{"formula": "Cl_Ni substitutional defect at the coincidence-site interface of NiAl(110) and cubic (3C) SiC(111) with Si termination", "case": "one solute atom per 1.16 nm², matched at 10:14 surface cells, rotated by 10.9°, SiC strained by 1.4% and -0.6%", "xc": "r2SCAN meta-GGA", "remark": "not checked against measurements; an idealized interface, with no sites tried inside the SiC; includes a transfer of charge that parted faces wouldn't have", "bulk-to-surface segregation energy (substitutional in NiAl to the SiC fracture face, negative when the surface is preferred) [eV]": -5.97}
{"formula": "Cl substituting for Al at the coincidence interface of NiAl(110) with Ru(0001)", "case": "one solute atom per 0.93 nm², matched at 8:15 surface cells, rotated by 30°, Ru strained by -0.2% and -2.2%", "xc": "r2SCAN meta-GGA", "remark": "not checked against measurements; an idealized interface, with no sites tried inside the Ru; the conductor would break within itself first", "EFS^seg, bulk NiAl substitutional site to NiAl fracture surface (negative if bound) [eV]": -4.11}